Simulation summary

r2SCAN+U gives CrAlMgO4 (space group P4122) a net magnetization of 0.00 Bohr magnetons per atom.
r2SCANh gives LiScTiO4 (space group P1) a net magnetization of 0.00 Bohr magnetons per atom.
r2SCAN+rVV10 gives HgBaCs2Cl6 (space group Fm-3m) a net magnetization of 0.00 Bohr magnetons per atom.
PBE gives ScTaCo2Sb2 (space group I-42d) a net magnetization of 0.00 Bohr magnetons per atom.
r2SCAN predicts that Co2Fe3Y (space group P6/mmm) has a net magnetization of 1.80 Bohr magnetons per atom.
r2SCAN+rVV10 predicts that KTaSiS5 (space group P-1) has a net magnetization of 0.00 Bohr magnetons per atom.
r2SCAN+U gives SrMnAs2O8 (space group P-3) a net magnetization of 0.00 Bohr magnetons per atom.
optB86b-vdW gives Cs2PdS2 (space group Immm) a net magnetization of 0.00 Bohr magnetons per atom.
HSEsol predicts that GaLi5Se4 (space group Pm) has a net magnetization of 0.00 Bohr magnetons per atom.
r2SCAN+rVV10 gives CaCsBr2Cl (space group I4/mmm) a net magnetization of 0.00 Bohr magnetons per atom.
r2SCAN gives CoMn3YB (space group P6/mmm) a net magnetization of 1.66 Bohr magnetons per atom.
r2SCAN predicts that Re2Hf3Si3C (space group P63/mcm) has a net magnetization of 0.00 Bohr magnetons per atom.
r2SCAN gives Rb2CuInCl6 (space group Fm-3m) a net magnetization of 0.00 Bohr magnetons per atom.
rev-vdW-DF2 gives PdBr4 (space group Cmmm) a net magnetization of 0.00 Bohr magnetons per atom.
r2SCAN+U gives Mn2LuO5 (space group Pbam) a net magnetization of 0.00 Bohr magnetons per atom.
r2SCAN gives ThCaF6 (space group Cmme) a net magnetization of 0.00 Bohr magnetons per atom.